Simulation summary

Task: estimate the r2SCAN+D3(BJ) result for C12H12P2S2 (P-1) (at 3 GPa).
Answer: orientationally averaged effective hole mass (harmonic average) 1.332 m_0

Task: estimate the DFT (LDA) result for Sc2Ti2O7 (Fd-3m) (remark: doubtful: it includes the strain energy of another functional's geometry).
Answer: formation energy per atom -3.55 eV atom⁻¹